Calculated properties

LiZnSBr in #156
functional: PET-OMat-S (machine-learned potential)
formation energy: -1.2 eV/atom

La4O in #221, under biaxial strain of -1.6% in the (110) plane
functional: r2SCAN+D4
density of states within about 0.2 eV of the Fermi level: 1.036 states/eV per atom
energy relative to the unstrained cell: 4.549 meV/atom
mean in-plane stress, positive in tension: -1.655 GPa

NiPt2Cu2Ga in #10
functional: PBEsol+DMFT
largest lasting moment of a d shell in the paramagnet: 0.144 μB
largest instantaneous moment of a d shell: 0.995 μB
mass enhancement of the quasiparticles: 1.258

VNi5 in #65
functional: vdW-DF-cx
theoretical band gap: 0.0 eV